DFT results

Task: estimate the r2SCAN+rVV10 result for Sr2MnTe3 (space group Pnma).
Answer: calculated bandgap 1.63 eV